When NiRu (Pm-3m, No. 221) is calculated with DFT (PBEsol) (remark: doubtful: the cell is unstable against strain in DFT), the elastic constant C11 is 252.7 GPa, the elastic constant C12 is 301.7 GPa and the elastic constant C44 is 211.2 GPa. We ran PET-MAD-S 1.6 (machine-learned potential) on CaTiCl6 (R-3m, No. 166) and found that its elastic constant C11 is 5.35 GPa, its elastic constant C12 is 3.71 GPa, its elastic constant C13 is 0.65 GPa, its elastic constant C33 is 70.83 GPa and its elastic constant C44 is 2.60 GPa. We ran PET-OMat-S (machine-learned potential) on Ti4TaSi5 (P4/mmm, No. 123) and found that its elastic constant C11 is 227.3 GPa, its elastic constant C12 is 75.94 GPa, its elastic constant C13 is 112.2 GPa, its elastic constant C33 is 234.8 GPa and its elastic constant C44 is 51.90 GPa. When Ni8CuAu3 (P-6m2, No. 187) is calculated with PET-OMat-S (machine-learned potential), the elastic constant C11 is 211.6 GPa, the elastic constant C12 is 229.1 GPa, the elastic constant C13 is 68.23 GPa, the elastic constant C33 is 353.6 GPa and the elastic constant C44 is 4.91 GPa. When Sn2C11Si (R3m) is calculated with PET-MAD-S 1.6 (machine-learned potential), the elastic constant C11 is 621.4 GPa, the elastic constant C12 is 141.5 GPa, the elastic constant C13 is 17.26 GPa, the elastic constant C33 is 58.13 GPa and the elastic constant C44 is -23.23 GPa. When CdZn (Pm-3m) is calculated with DFT (PBEsol) (remark: doubtful: the cell is unstable against strain in DFT), the elastic constant C11 is 41.03 GPa, the elastic constant C12 is 76.21 GPa and the elastic constant C44 is -1.50 GPa. When Co4Mo3 (I4/mmm, No. 139) is calculated with MACE-MPA-0 (machine-learned potential), the elastic constant C11 is 224.6 GPa, the elastic constant C12 is 251.6 GPa, the elastic constant C13 is 206.9 GPa, the elastic constant C33 is 371.9 GPa and the elastic constant C44 is 88.70 GPa. We ran PET-MAD-S 1.6 (machine-learned potential) on AgBiTe2 (silver bismuth telluride) (R3m, No. 160) and found that its elastic constant C11 is 24.69 GPa, its elastic constant C12 is 41.14 GPa, its elastic constant C13 is 19.12 GPa, its elastic constant C33 is 38.99 GPa and its elastic constant C44 is -13.30 GPa. When RuInF6 (R-3m, No. 166) is calculated with SevenNet-0 (machine-learned potential) (remark: not the ground state), the elastic constant C11 is 8.09 GPa, the elastic constant C12 is 70.69 GPa, the elastic constant C13 is 16.62 GPa, the elastic constant C33 is 59.91 GPa and the elastic constant C44 is 2.33 GPa. We ran DFT (PBEsol) on MgY2Se4 (I-4, No. 82) (fixed MgIn2Se4 cell) and found that its elastic constant C11 is 41.66 GPa, its elastic constant C12 is 42.44 GPa, its elastic constant C13 is 40.68 GPa, its elastic constant C33 is 37.49 GPa and its elastic constant C44 is 9.46 GPa. We ran DFT (r2SCAN) on Ni5Al (P4/mmm, No. 123) (remark: doubtful: the cell is unstable against strain in DFT) and found that its elastic constant C11 is 174.0 GPa, its elastic constant C12 is 232.7 GPa, its elastic constant C13 is 178.6 GPa, its elastic constant C33 is 275.0 GPa and its elastic constant C44 is 138.1 GPa. We ran CHGNet 0.3.0 (machine-learned potential) on Tl2CrF6 (P-3m1, No. 164) and found that its elastic constant C11 is 23.19 GPa, its elastic constant C12 is 28.29 GPa, its elastic constant C13 is 9.51 GPa, its elastic constant C33 is 34.92 GPa and its elastic constant C44 is -0.34 GPa.